wurtzite AlN alloyed with B and Lu at 16.7% and 16.7% of the cation sites, respectively, unstressed, one Al32B8Lu8N48 SQS, uniform polarity inversion across the flat-layer hexagonal state by r²SCAN+rVV10 => mean anion displacement relative to the cations 1.092 Å, average effective charge carried by an anion during switching -2.99 e